Computed values

Q: What does HSE06 give for a neutral Bi-on-Sn antisite defect in Bi4Sn2In5 (P2/m) (supercell of 33 atoms)?
A: The N(E) within ~0.4 eV of EF is 0.416 states/eV per atom.

Q: What does r²SCAN give for W substituting for Si in A15 Mo3Si (site fraction 1/8)?
A: The N(E) within ~0.4 eV of EF is 0.554 states/eV per atom.

Task: estimate the r2SCAN-L result for Pb substituting for Al in AlNiTh (P31m) (site fraction 1/9).
Answer: N(E) within ~0.4 eV of EF 0.587 states/eV per atom

Q: What does r2SCAN+SOC give for a neutral vacant Ta site in MnTa2 (I4/mmm) (supercell of 27 atoms)?
A: The N(E) within ~0.4 eV of EF is 0.654 states/eV per atom.

Task: estimate the r²SCAN result for Zn substituting for Al in Al2Mg5Ba (Immm) (site fraction 1/16).
Answer: N(E) within ~0.4 eV of EF 0.402 states/eV per atom

Q: What does PBEsol give for a neutral Nb-on-Mo antisite defect in Mo2NbSi6 (C222) (supercell of 36 atoms)?
A: The N(E) within ~0.4 eV of EF is 0.288 states/eV per atom.

Q: What does r2SCAN+rVV10 give for Ge substituting for Si in Cr2Y2CSi2 (C2/m) (site fraction 1/8)?
A: The N(E) within ~0.4 eV of EF is 0.455 states/eV per atom.

Task: estimate the PBEsol result for a neutral vacant Ge site (site 2 of 3) in Au3NiLa2Ge4 (P-4m2) (supercell of 30 atoms).
Answer: N(E) within ~0.4 eV of EF 0.516 states/eV per atom

Task: estimate the AM05 result for Mn substituting for vanadium in spinel VMg2O4 (site fraction 1/4).
Answer: N(E) within ~0.4 eV of EF 0.368 states/eV per atom, degree of spin polarisation around EF 84.12 %, cell spin magnetic moment 5.998 μ_B and maximum spin magnetic moment on a single atom 3.845 μ_B

Q: What does r2SCAN-L give for Nb substituting for Ta in TaHfN (P4/nmm) (site fraction 1/8)?
A: The N(E) within ~0.4 eV of EF is 0.445 states/eV per atom.

Task: estimate the rev-vdW-DF2 result for La substituting for Y (5-fold site) in Y4C5 (Pbam) (site fraction 1/16) (remark: doubtful: the cells may differ in a second way, such as a distortion that only some of them made, so their differences needn't come from the stated change).
Answer: N(E) within ~0.4 eV of EF 0.334 states/eV per atom

Task: estimate the rVV10 result for a neutral U-on-Pd antisite defect in PdUSb2 (P4/nmm) (supercell of 32 atoms) (remark: doubtful: the cells may be in different spin or electronic states, so their differences needn't come from the stated change).
Answer: N(E) within ~0.4 eV of EF 1.409 states/eV per atom

Q: What does rVV10 give for triclinic NbS3?
A: The N(E) within ~0.4 eV of EF is 0.182 states/eV per atom.

Q: What does LDA give for Zn substituting for Ag in α′-Ag3In (Pm-3m) (1 in 24) (remark: doubtful)?
A: The N(E) within ~0.4 eV of EF is 0.312 states/eV per atom.

Task: estimate the r²SCAN result for In2Cu7FeMg2 (Pm) (dopants far apart).
Answer: N(E) within ~0.4 eV of EF 0.424 states/eV per atom, degree of spin polarisation around EF -8.33 %, cell spin magnetic moment 5.762 μ_B, maximum spin magnetic moment on a single atom 2.951 μ_B and pair interaction energy (negative = attractive) 0.065 eV

Task: estimate the v2-sregTM result for a neutral C-on-P antisite defect in AlNb4C2P (P-6m2) (supercell of 32 atoms).
Answer: N(E) within ~0.4 eV of EF 0.387 states/eV per atom

Task: estimate the AM05 result for In3Zr2 (P4/m).
Answer: N(E) within ~0.4 eV of EF 0.510 states/eV per atom

Task: estimate the HSE06 result for Cu substituting for Au in SnAu2Ba (P63/mmc) (25% Cu substitution).
Answer: N(E) within ~0.4 eV of EF 0.329 states/eV per atom

Q: What does r²SCAN give for C substituting for N in Ti2InN (R3m) (1 in 7) (remark: doubtful: the average over energy may be far from the value at the Fermi level itself, and can even change the other way)?
A: The N(E) within ~0.4 eV of EF is 0.502 states/eV per atom.

Task: estimate the HSE06 result for a neutral Mg-on-Rh antisite defect in Ag2RhMg3 (P-3m1) (supercell of 48 atoms).
Answer: N(E) within ~0.4 eV of EF 0.274 states/eV per atom

Q: What does MS-B86bl give for Cu9Zn2Ge (P4/mmm)?
A: The N(E) within ~0.4 eV of EF is 0.290 states/eV per atom.

Q: What does PBEsol give for Al3PdMg3Ge2 (P-62m)?
A: The N(E) within ~0.4 eV of EF is 0.239 states/eV per atom.

Q: What does HSE06 give for a neutral Te-on-Y antisite defect (next to 3 Se and 3 Te) in ZnY8Te4Se3 (R-3m) (supercell of 32 atoms)?
A: The N(E) within ~0.4 eV of EF is 0.273 states/eV per atom.

Q: What does OFR2 give for NbSc2B6 (P6/mmm)?
A: The N(E) within ~0.4 eV of EF is 0.179 states/eV per atom.